DFT results

PdTeSe (No. 156), neutral V_Pd center, 27-atom simulation cell, with respect to the elemental phases by DFT-r2SCAN (remark: doubtful: it includes the strain energy of another functional's geometry) -> E_form 1.5 eV
disilver trioxide (No. 43), neutral V_O center (3-fold site), silver-rich, 30 atoms/cell by r2SCAN+D3(BJ) (remark: doubtful: it includes the strain energy of another functional's geometry) -> E_form 1.4 eV
TlGeI3 (No. 63), neutral V_Ge center, 30-atom simulation cell, with respect to the elemental phases by DFT-PBE (remark: doubtful) -> E_form 1.3 eV
Sc8InGaAl2N12 (P-1), neutral N vacancy (site 6 of 6), 24-atom cell, from the pure elements by DFT-r2SCAN -> E_form 4.7 eV
magnesium cadmium telluride (Mg3CdTe4) (No. 215), neutral Te_i center, 32-atom simulation cell, with respect to the elemental phases by DFT-PBE -> E_form 1.5 eV
Ba2ZnGe2O7 (No. 113), neutral Ge_i center, 24-atom simulation cell, with respect to the elemental phases by DFT-r2SCAN -> E_form 3.5 eV
NbWSSe3 (No. 156), neutral V_W center, 24-atom simulation cell, with respect to the elemental phases by DFT-PBE (remark: doubtful: it includes the strain energy of another functional's geometry) -> E_form 4.9 eV
beta-PtAl, neutral V_Al center, platinum-rich, 32 atoms/cell by DFT-PBEsol -> E_form -0.5 eV